Computed values

When Ba₃Al₂Bi₄ (C2/c) is calculated with r²SCAN+rVV10, the ΔHf is -0.76 eV per atom.

We ran r²SCAN+rVV10 on CsSrVSe₄ (P2₁/m) and found that its ΔHf is -1.45 eV per atom.

When SrCu₃Si (P4/nmm) is calculated with r2SCAN meta-GGA, the ΔHf is -0.20 eV per atom.

We ran r²SCAN+rVV10 on K₃Ca₂UTe₆ (C2/m) and found that its ΔHf is -1.43 eV per atom.